A surface Hf atom (bonded to 4 O and 2 F, and to P of the adsorbate; 1.0 Å below the adsorbate-free surface's top heavy atom) beside intact adsorbed PH3 on F-terminated monoclinic HfO₂(001) (7.6 bridging F/nm²) (at a coverage of 0.95/nm²) was studied in r2SCAN+rVV10 (remark: one of several forms of this termination; the surface is metastable, as it has a lower form), where its shortest Hf–O bond equals 1.94 angstrom, its longest Hf–O bond length equals 2.23 angstrom, its shortest Hf–F bond equals 2.10 angstrom, its longest Hf–F bond length equals 2.16 angstrom and its Hf(surface)-P(adsorbate) bond distance equals 2.83 angstrom.